Calculated properties

r²SCAN+U gives Li2Ti2(PO4)3 (Pbcn) a density of 2.91 g/cm³. r2SCAN meta-GGA gives UCu2Si2 (I4/mmm) a density of 8.83 g/cm³.